Simulation summary

When one impact of a neutral 5 eV F atom on pristine Si(100) in the p(2×2) asymmetric-dimer structure (normal incidence, aimed 0.1 Å from the topmost Si atom, impact parameters 0.10 Å to top-layer Si and 1.82 Å to Si lying 1.4 Å below the top, slab temperature 0 K, depth measured from the topmost host atom (negative above it)) is calculated with r2SCAN molecular dynamics (remark: one trajectory, not a mean), the projectile depth d(t = 1.2 fs) is -3.31 Å, the projectile depth d(t = 9.1 fs) is -2.68 Å, the projectile depth d(t = 16.4 fs) is -2.04 Å, the projectile depth d(t = 22.9 fs) is -1.41 Å, the projectile depth d(t = 26.1 fs) is -1.19 Å and the projectile depth d(t = 51.6 fs) is -1.51 Å.